Sr3Ni2Ga9 [Immm], (011) surface, no spin by r²SCAN+rVV10 → E$_{vac}$ − E$_{F}$ 3.8 eV
intermetallic MnFeAl$_{4}$(100) surface [Cmmm, No. 65] by DFT (r2SCAN) → E$_{vac}$ − E$_{F}$ 4.3 eV
Zr5NbC6 [C2/m], (131) surface by DFT (r2SCAN) → E$_{vac}$ − E$_{F}$ 3.7 eV
Ru2P [Pnma], (100) surface by DFT (r2SCAN) → E$_{vac}$ − E$_{F}$ 4.8 eV